First-principles data

alpha-alumina, copper at an interstitial site, spin state with total moment 1 μB for defect charge 0 and 0 μB for defect charge -1, metastable form of the defect at charge 0 / DD-r²SCAN (remark: one charge is never the lowest (negative U); one vibration describes it poorly; from an extrapolated curve; such barriers missed their lab check, and real ones can be far lower) / classical thermal barrier for electron capture from the 1D configuration-coordinate model, starting charge state 0 0.00 eV
zero-bias junction of FE Hf0.5Zr0.5O2(001) (Pca2_1) with Ti-terminated TiN(111) on both sides, 8 cation planes thick, ordered alloy, rock-salt TiN strained to fit the film, abrupt single-domain model, polarization counted from cubic fluorite, with V in place of all the outermost cations and 1/2 O added for each outermost cation at its top interface, polarized toward the top interface / PBEsol on r²SCAN+rVV10 geometries (remark: the same calculation in HSE06 missed its lab check; sensitive to spin) / φBn at the interface where P points from the electrode into the film 0.88 eV / electron Schottky barrier height with polarization pointing toward the interface 1.65 eV / hole Schottky barrier height with polarization pointing away from the interface 3.17 eV / hole Schottky barrier height with polarization pointing toward the interface 2.41 eV
amorphous indium gallium zinc oxide with an atomic ratio of In:Ga:Zn = 3:1:1, O atom (bonded to 1 In and 2 Ga; 2.95 Å from the defect) at an O vacancy (charge 0; the missing O was bonded to 2 In and 1 Ga; nearest metals In at 1.4 Å, Ga at 1.8 Å, In at 2.9 Å, In at 3.3 Å and Zn at 3.5 Å) / r2SCAN meta-GGA (remark: such values missed their lab check; a learned potential made the glass; includes a lasting rearrangement of the glass; the sign means little, as η is near 1) / C_Q(¹⁷O) -2.92 MHz / quadrupolar asymmetry parameter ηQ 0.92
monoclinic gallium oxide, lithium–beryllium complex (Li_Ga–Be_Ga), charge -2, spin 1/2, on the Ga site with 4 O at a mean 1.84 Å and the Ga site with 6 O at a mean 2.00 Å, about C1 symmetry, nucleus: Ga with 4 O at 1.82 to 1.88 Å, 1.88 Å from the atom with the most spin / r²SCAN on HSE06 geometries / ⁶⁹Ga quadrupolar coupling constant CQ 24.0 MHz / net unpaired spin inside the atomic Voronoi polyhedron -0.008 electrons
gallium arsenide, hydrogen–silicon complex (H_i–Si_As), most stable configuration of each charge state / DD-r²SCAN / defect relaxation volume for q = 0 9.0 Å^3 / slope of the defect formation energy versus biaxial strain in the (001) plane (tensile positive) for charge state 0 -48 meV/% / lowest slope of formation energy vs. tensile strain among defect orientations, uniaxial stress along [110], charge 0 -34 meV/% / rate of change of the formation energy with uniaxial-stress tensile strain along [110], q = 0, highest value over orientations -13 meV/%
gaseous MgPhCl, name: chloro(phenyl)magnesium / G0W0@ωB97X-D3(BJ)//ωB97X-D3(BJ) (remark: not checked against measurements) / ionisation energy of occupied level 2, counted from the highest, degenerate levels grouped 9.8 eV / ionisation energy of occupied level 3, counted from the highest, degenerate levels grouped 11.4 eV / ionisation energy of occupied level 4, counted from the highest, degenerate levels grouped 12.1 eV / ionisation energy of occupied level 5, counted from the highest, degenerate levels grouped 12.4 eV / ionisation energy of occupied level 6, counted from the highest, degenerate levels grouped 12.5 eV / ionisation energy of occupied level 7, counted from the highest, degenerate levels grouped 13.5 eV
intermediate of the gas-phase ligand exchange NbH3Cp2 + AlH3 → NbH4Cp + AlH2Cp, singlet state, after bond formation but before bond cleavage / ωB97X-D3(BJ) / S_rel (298 K, 1 bar, separated reactants as zero) -147.8 J/(mol K) / bond length d_Nb–Al of the additional bond between the two reacting species 2.69 Å / Mayer bond order for the additional inter-reactant Nb-Al bond 0.48 / bond length d_Nb–H of the additional bond between the two reacting species 1.88 Å / Mayer bond order for the additional inter-reactant Nb-H bond 0.45 / Σq_Hirshfeld (atoms of reactant 1) 0.06 e
nickel monoaluminide in Pm-3m, kink in the [1-11]-directed step bounding the (110) terrace, unreconstructed vicinal (6 5 -2) surface, kink spacing 8.3 Å, terrace width 7.7 Å, kink with 0.5 extra Al atoms relative to bulk and terraces, Ni atom with 8 neighbours within 2.98 Å / DFT (PBEsol) / outward relaxation perpendicular to the vicinal surface relative to the bulk-terminated position -0.23 Å / mean bond-length relaxation (d − d_bulk)/d_bulk -3.5 % / εd − EF (occupied states only) -1.79 eV
bixbyite indium oxide, silicon–magnesium complex (Si_In–Mg_In), charge 0, C1 symmetry, local vibrational mode: the 6th highest of 6 found about its light atoms, in a phonon gap / r2SCAN meta-GGA (remark: the structure may be metastable in r2SCAN; further local modes may be missing; may lie within the host's longitudinal optical band) / proportion of the vibrational mode's kinetic energy localised on the magnesium of the defect 0.13 / fraction of the mode's kinetic energy on one O atom 2.15 Å from the defect Mg atom 0.10 / fraction of the mode's kinetic energy on one O atom 1.67 Å from the defect Si atom 0.08 / fraction of the mode's kinetic energy on a nearby O atom 0.06 / kinetic energy distribution (KED) fraction for the more strongly contributing of 2 O atoms located 1.69 Å from the defect Si 0.06 / fraction of the mode's kinetic energy on one O atom 1.70 Å from the defect Si atom 0.05
amorphous SiO2 with 4.1 OH per nm², band of the antisymmetric deformation of CH3 bonded to N (3 modes per cell) at the reacting site before the step O-H* + (O)2Hf(C5H5)(NMe2)* → (O)3Hf(C5H5)* + HNMe2 (earlier: HfCp(NMe2)3 binds at O-H and loses NMe2 as HNMe2, then the grafted group loses NMe2 as HNMe2 to another O-H), 1.5 nm² cell / rev-vdW-DF2 (remark: not checked against measurements; one small patch, and a learned potential made the glass) / infrared intensity per cell for polarization perpendicular to the surface 10 km/mol
reaction Rh(CH2CHCH2)(CO)2* → Rh(CO)2* + CH2CHCH2* on Si-terminated MnP-type RhSi(011) (axes b < a < c) precovered with 7.6 Cl per nm², 1.58 nm² of surface per periodic cell / RPBE//rev-vdW-DF2 (remark: the barrier may be too high, as the path starts above the reactants' lowest state; the layer rearranges into a higher form than its reference, and a lower one may exist) / apparent activation energy relative to the gas-phase reactant 2.42 eV / coverage-induced shift of the transition-state energy from its clean-surface value, both relative to the gas phase 3.60 eV
AlOs in Pm-3m, one He atom captured by the Al monovacancy, 7 Al and 7 Os neighbouring He, after migration of one Os from its own sublattice to that of Al / r2SCAN meta-GGA (remark: rough, from a coarse k-mesh) / V_rel 2.1 Å^3
acid hydrolysis of the Si–N bond in the silicon nitride cluster model Si(OH)3-NHSiH3 by H3O⁺ in aqueous solution, 2 additional explicit H₂O, etchant at 1 mol L⁻¹, associative reaction path / B3LYP-D4/C-PCM (remark: this method missed its lab check; ωB97M-V's Si-N barriers are far below those from measured etch rates) / Gibbs free energy at 25 °C of the upper point relative to the lower point (points taken from the ωB97M-V barrier) 45.4 kJ/mol
protolytic elimination of HCl from GeClI3 + HI to form GeI4 in the gas phase / PW6B95-D3(BJ)//ωB97X-D3(BJ) (remark: the same calculation in ωB97M-V missed its lab check on activation energies) / ΔH‡ (298 K, singlet path, vs. separated reactants) 127.3 kJ/mol
boron nitride in F-43m, nitrogen-on-boron antisite defect, total magnetization (μB): 1 for q = +1, 0 for q = 0 / r2SCAN meta-GGA (remark: such energies were too low in their lab check) / vertical emission energy for radiative electron capture at charge state +1 1.76 eV / vertical defect-to-conduction-band transition energy, initial charge 0 3.58 eV / vertical emission energy for radiative hole capture at charge state 0 1.41 eV / Franck-Condon photoionization energy for hole release from charge +1 3.24 eV
amorphous Al2O3 film on amorphous InGaZn4O7, Zn on Al's site (charge -1; 2.1 Å into the amorphous Al2O3 from the interface; nearest its centre are Zn at 0.0 Å, O at 1.9 Å and O at 1.9 Å) in a stack / PBEsol on HSE06 geometries (remark: atoms' shifts narrowly missed their lab check; one small model of the interface) / defect-induced Al 2p BE shift in the initial-state approximation (one atom, 3.3 Å from the defect center) -0.46 eV / defect-induced O 1s BE shift in the initial-state approximation (one atom, 3.4 Å from the defect center) -0.36 eV / defect-induced Al 2p BE shift in the initial-state approximation (one atom, 3.4 Å from the defect center) -0.27 eV / defect-induced O 1s BE shift in the initial-state approximation (one atom, 3.5 Å from the defect center) -0.30 eV
Si2N2O in Cmc21, O on N's site, net spin 0 μB at charge +1 and 1 μB at charge 0 / HISS (remark: one charge is never the lowest (negative U); such values missed their lab check) / vertical defect-to-conduction-band transition energy, initial charge 0 5.34 eV / vertical emission energy for radiative hole capture at charge state 0 2.09 eV
β-Si3N4 (0001) with surface densities of 6.0 nm⁻² for NH2 and 6.0 nm⁻² for NH, N atom (in C12H29N3Ta; bonded to C and Ta) of the adsorbed product of the step N-H* + Ta(NtBu)(NEt2)3 → N-Ta(NtBu)(NEt2)2* + HNEt2, 0.67 nm⁻² coverage / PBEsol ΔSCF on r²SCAN+rVV10 geometries (remark: its lab check passed, but had no case like this; the product may have lower forms) / binding energy Eb of the nitrogen 1s level with respect to the vacuum level of the surface without adsorbates (calibrated to one measured line) 400.99 eV / XPS chemical shift of N 1s from the substrate component 0.43 eV
single Hf adatom at a close-packed step of Nb(110) / transition-state theory on r²SCAN+rVV10 with PBEsol's prefactor (remark: this method missed its lab check on barriers; the slab's magnetism may be an artefact) / ledge-diffusion hop rate per path along the step bottom at 25 °C 4.1e+06 s⁻¹ / ledge-diffusion hop rate per path along the step bottom at 100 °C 5.5e+07 s⁻¹ / ledge-diffusion hop rate per path along the step bottom at 250 °C 1.1e+09 s⁻¹ / ledge-diffusion hop rate per path along the step bottom at 400 °C 5.4e+09 s⁻¹
m-hafnium oxide, lutetium–carbon complex (Lu_Hf–C_O), q = +3, 3-fold coordinated O site, host O–Hf bond lengths 2.04–2.14 Å / r2SCAN meta-GGA (remark: such values missed their lab check) / ΔEB(O 1s) w.r.t. perfect bulk (initial-state approx., 1 atom, 6.2 Å from defect center) 0.76 eV
the aqueous cleavage of the Si-O bond of Si(NH2)2(OH)-OSiH3 (a cluster model of silicon oxynitride) by HO2⁻ (keeping its O-O bond), 3 further explicit waters, etchant at 1 mol/L, associative path / LC-ωPBE-D3(BJ)/SMD//B3LYP-D4 (remark: this method missed its lab check) / ΔG of the reactant complex vs. separated reactants (25 °C) 3.5 kJ/mol / Gibbs free energy of the first transition state (Si-O bond formation and H transfer) relative to the separated reactants at 25 °C 47.1 kJ/mol / relative free energy ΔG of the adduct IM1 at 25 °C (separated reactants taken as zero) 12.2 kJ/mol / ΔG(separated reactants → TS2) at 25 °C (H transfer) 22.6 kJ/mol / Gibbs free energy of the second intermediate (adduct) relative to the separated reactants at 25 °C -4.4 kJ/mol / Gibbs energy ΔG of transition state 3 (silicon–oxygen bond formation) at 25 °C with respect to the reactants at infinite separation 40.0 kJ/mol
magnesium oxide, sodium–sodium complex (Na_Mg–Na_Mg), charge 0, spin 1, about D2h symmetry, nucleus: O with 4 Mg at 2.05 to 2.19 Å and 2 Na at 2.30 Å, with the most spin, mean of 2 alike / HSE06 hybrid DFT (remark: HSE06, which gave the structure, may spread the hole too far) / isotropic part of the ¹⁷O hyperfine tensor -16.5 MHz / electron–nuclear dipolar coupling constant T for ¹⁷O (A∥ = A_iso + 2T) -50.8 MHz / eQV_zz/h at the ¹⁷O nucleus -13.0 MHz / electric field gradient asymmetry parameter 0.08 / net unpaired spin inside the atomic Voronoi polyhedron 0.666 electrons / s-orbital spin population in the atom's PAW sphere 0.009 electrons
bare Ti(0001), ordered monolayer of the thiol C12H26S (R-SH → RS* + ½ H2, R = dodecyl) / BEEF-vdW on rev-vdW-DF2 geometries (remark: this kind of calculation missed its lab check; r2SCAN+rVV10's magnetism here may be an artefact; at one density or more, without spin, though the layer may be magnetic) / surface density that minimises the energy per adsorbed molecule (3.85, 4.49 and 5.39 compared) 4.49 molecules/nm²
ordered Hf0.5Zr0.5O2 in Cmmm, palladium dopant on a zirconium site / HSE06 hybrid DFT (remark: a charge may not be stable) / emission linewidth at room temperature for electron capture by the -1 charge state 0.79 eV
reaction AlH(N(CH3)2)2* → AlH(N(CH3)2)* + N(CH3)2* on Al/Cu-terminated θ-CuAl2(101) / harmonic transition-state theory on r²SCAN+rVV10//rev-vdW-DF2 (remark: the same calculation in rev-vdW-DF2 missed its lab check on barriers) / log₁₀ of the forward rate constant kf (s⁻¹) at 200 °C 8.7 / log₁₀ of the forward rate constant kf (s⁻¹) at 300 °C 9.6 / log₁₀ of the forward rate constant kf (s⁻¹) at 400 °C 10.3 / log10 of the reverse rate coefficient in s⁻¹ per surface site at 300 °C, for unit coverages of the reacting species 9.0 / log10 of the reactive uptake coefficient per gas-surface collision at T = 300 °C 0.0
amorphous InGaZnO4 (cooled at 3 K/ps), Ga atom (bonded to 4 O; 3.74 Å from the defect) at an O vacancy (charge 0; the missing O was bonded to 1 In, 1 Ga and 1 Zn; nearest metals Ga at 1.6 Å, Zn at 1.6 Å, In at 1.9 Å, Ga at 3.5 Å and Ga at 3.6 Å) / r2SCAN meta-GGA (remark: such values missed their lab check; a learned potential made the glass) / C_Q(⁷¹Ga) -25.2 MHz / quadrupolar asymmetry parameter ηQ 0.54
bare Rh(111), N atom (bonded to 2 C and Hf) of intact adsorbed HfCp(NMe2)3, coverage 1.01 per nm² / RPBE ΔSCF on r²SCAN+rVV10 geometries (remark: its lab check passed, but had no case like this; partly dissociated, with a bond stretched by over 18%; the hole is probably overscreened in this small cell; a charge-transfer final state, so the main line may lie higher) / binding energy of the N 1s photoemission line (zero at the Fermi level, calibrated using one measured line) 398.10 eV
In-Ga-O in the amorphous phase (In:Ga at. ratio 1:5), O atom (bonded to 3 Ga; 3.29 Å from the defect) at interstitial H (charge -1; as H on metal; nearest metals Ga at 1.5 Å, In at 2.5 Å, Ga at 2.8 Å, Ga at 2.9 Å and Ga at 3.2 Å) / HSE06 on r²SCAN geometries (remark: such values missed their lab check; a learned potential made the glass; usually not the lowest form at this charge) / C_Q(¹⁷O) 4.62 MHz
amorphous indium gallium zinc oxide with an atomic ratio of In:Ga:Zn = 2:1:3, Zn atom (bonded to 5 O at 1.97 to 2.33 Å), pristine, quenched model 7 / LAK on r²SCAN geometries (remark: such values missed their lab check; a learned potential made the glass) / C_Q (e²qQ/h) of ⁶⁷Zn 6.4 MHz
C interstitial defect in the vicinity of the nitrided SiO2/4H-SiC{0001} polar-face interface, 0.4 Å into the 4H-SiC from interface 1, the Si face, (0001), of 4H-SiC against nitrided SiO2, bonded to 4 Si at charge +2, bonded to 4 Si at charge -2 / HSE06 hybrid DFT (remark: one site in one model; the defect moves or rebonds away from this site; this method missed its lab check) / C-13 isotropic hyperfine constant (A_iso) on the maximum-spin atom, charge state +1 50.8 MHz
amorphous indium gallium zinc oxide with an atomic ratio of In:Ga:Zn = 5:1:3, Zn atom (bonded to 4 O; 2.47 Å from the defect) at interstitial H (charge +1; as a hydroxyl; nearest metals Zn at 2.4 Å, Zn at 2.5 Å, Zn at 2.5 Å, In at 2.6 Å and In at 2.7 Å) / HSE06 on r²SCAN geometries (remark: such values missed their lab check; a learned potential made the glass; the structure isn't a minimum in HSE06; includes a lasting rearrangement of the glass) / C_Q (e²qQ/h) of ⁶⁷Zn 25.3 MHz
molybdenum disilicide in I4/mmm, one P atom captured by the Mo monovacancy, P with 7 Si and 1 Mo neighbors / r2SCAN meta-GGA / net Bader charge of phosphorus -1.37 e / volume of the P atom's Bader basin 17.3 Å^3